cubic Na6Li16Au7 [Fm-3m] / r²SCAN / shear modulus μ: 15 GPa / elastic modulus: 38 GPa
LaMgSiO4F [C2/c] / r²SCAN / shear modulus μ: 52.4 GPa / elastic modulus: 138 GPa
tetragonal AgAl3Sb2Te2 [P-4m2], (0 0 1) face / r2SCAN+rVV10 (remark: may be polar) / surface energy γ: 0.92 J/m2
Pb4LuNb3O13 [P1] / r²SCAN / E_form: -2.47 eV/atom
La2O2(SO4) [C2/c] / DD-r2SCANH with spin-orbit coupling / calculated energy gap: 8.15 eV; vs expt.: band gap 5.3 eV (monoclinic)
cubic Pd2TiIn [Fm-3m], (1 1 1) face / r²SCAN / surface energy γ: 1.61 J/m2
tetragonal Nb3Ir2PtAl2Sb [I-4m2] / r2SCANh / net spin moment: 0.00 μ_B/atom
monoclinic Nb9Ir26Zn9 [C2/m] / r²SCAN / calculated energy gap: 0.00 eV